compound  symmetry  system  method  formation energy from the elements [eV per atom]
Ti3Os5Ge2  P4/mbm  no spin  r²SCAN  -0.16
NiTiF8  #18  no spin  r²SCAN+rVV10  -2.61
Rb15Ag8Tb8CuCl48  #160  -  r²SCAN+rVV10  -2.11
MgPH  #5  -  HSE  -0.43
Hf3Rh4Si4  Immm  -  r²SCAN  -1.04
PbAlVO5  P31  -  r²SCAN+rVV10  -2.50
Zr6ON2  #58  -  r²SCAN  -1.55
Sr3ZrO5  P4/mbm  -  r²SCAN+rVV10  -3.33
BiP9  #4  -  HSE  0.06
Ba2Bi2O5  P3121  -  r²SCAN+U  -2.13
Sr3GeO5  #130  -  HSE  -2.62
LiCa7Mg16F48  #3  -  r²SCAN0  -3.92
Ho3Pa3Hf2O16  #229  -  HSE  -3.78
Al2V4O13  C2/m  -  HSE  -2.55
Ca15Ge9O32  P1  -  r²SCAN  -2.70
Y5GaSiS3  #8  -  r²SCAN  -1.71
In4SnBi4  #87  -  r²SCAN+rVV10  0.10
NiFeHfTi2Mo17S39  #1  -  r²SCAN  -0.95
LiIn2Al2As3Se2  I-4m2  -  r²SCAN+rVV10  -0.71
InSiO3  #15  -  r²SCANh  -2.33
Ta4Au2C3  #164  -  r²SCAN  -0.55
NaBa2YTi4O12  P2/c  -  HSE  -3.19
NaTiO(OH)3  R-3  -  HSE  -1.87
Ta2SbO6F3  I222  -  r²SCAN  -2.74